Calculated properties

## TaNbVN3 (P3m1), Na substituting for Ta, 1 in 4
r²SCAN results
near-Fermi-level density of states (DOS, window half-width ≈ 0.4 eV): 0.322 states/eV per atom

## trigonal SnGeSi (P3m1, trigonal), neutral missing tin atom (next to 4 Ge), supercell of 24 atoms
DFT-LDA results
near-Fermi-level density of states (DOS, window half-width ≈ 0.4 eV): 0.324 states/eV per atom

## cubic Si<sub>4</sub>GeC<sub>3</sub> (P-43m, cubic), antimony incorporated on the carbon sublattice, 1/12 substitution
rSCAN results
near-Fermi-level density of states (DOS, window half-width ≈ 0.4 eV): 0.055 states/eV per atom

## Sn4S6TeSe (Pm)
PBE+D3(BJ) results
near-Fermi-level density of states (DOS, window half-width ≈ 0.4 eV): 0.117 states/eV per atom
alloy formation enthalpy from the Pmc21 parent compounds Sn<sub>2</sub>S<sub>3</sub>Se and Sn<sub>2</sub>S<sub>3</sub>Te: 0.899 meV atom⁻¹

## SnSiGe2 (R3m), In substituting for Sn, 1 in 7
GGA-PBEsol results
near-Fermi-level density of states (DOS, window half-width ≈ 0.4 eV): 0.128 states/eV per atom

## B2 AgY
GGA-PBEsol results
near-Fermi-level density of states (DOS, window half-width ≈ 0.4 eV): 0.850 states/eV per atom

## tetragonal Ti<sub>4</sub>Nb<sub>3</sub>Al<sub>9</sub> (P4/mmm, tetragonal), neutral aluminum-on-titanium antisite defect (site 2 of 3), supercell of 32 atoms
MS2 results
near-Fermi-level density of states (DOS, window half-width ≈ 0.4 eV): 0.574 states/eV per atom

## hexagonal TaWS<sub>2</sub>Se<sub>2</sub> (P-6m2, hexagonal), neutral missing selenium atom, supercell of 24 atoms
PBE+D3(BJ) results
remark: doubtful
near-Fermi-level density of states (DOS, window half-width ≈ 0.4 eV): 0.419 states/eV per atom

## hexagonal ZrNbN<sub>2</sub> (P-6m2, hexagonal)
GGA-PBE results
near-Fermi-level density of states (DOS, window half-width ≈ 0.4 eV): 0.391 states/eV per atom

## hexagonal W<sub>2</sub>MoN<sub>3</sub> (P-6m2, hexagonal), with +2% equibiaxial strain applied parallel to (0001)
DFT-LDA results
near-Fermi-level density of states (DOS, window half-width ≈ 0.4 eV): 0.541 states/eV per atom

## Ge7C (P-43m)
DFT-LDA results
near-Fermi-level density of states (DOS, window half-width ≈ 0.4 eV): 0.084 states/eV per atom
arithmetic mean of the Voigt and Reuss shear moduli: 60.76 GPa
VRH Young's modulus: 148.4 GPa
highest Γ-point phonon frequency of the simulation cell: 509.7 cm^-1
enthalpy of mixing ΔH<sub>mix</sub> with respect to pure Fd-3m germanium and Fd-3m carbon: 314.4 meV atom⁻¹
ν (Hill average): 0.222

## ZrSeTe (P-6m2)
PBE+D3(BJ) results
near-Fermi-level density of states (DOS, window half-width ≈ 0.4 eV): 0.548 states/eV per atom